Simulation summary

r2SCAN+SOC gives Cd_Al in rhombohedral AlZnCuBa (space group R3m, no. 160) (1 of 8 replaced) an electronic density of states near the Fermi level (within about 0.4 eV) of 0.518 states/eV per atom.
PBEsol gives the (11-20) surface of Zr2N2S (space group P-3m1) (5.4 Å film) a surface energy γ of 1.78 J m⁻².
HSE06 predicts that the (100) surface plane of tetragonal Cu₃Pt (space group I4/mmm, no. 139) (3.7 Å thick film) has a work function φ of 4.81 eV.
PBEsol predicts that V_Cl× in orthorhombic H₆CoN₂Cl₂ (space group Imma, no. 74) (supercell size: 44 atoms) (remark: doubtful: the moment doesn't fit the electron count, so bands are partly filled on this k-mesh) has a net magnetic moment of the simulation cell (spin only) of 5.439 μ_B and a largest on-site spin moment of 1.998 μ_B.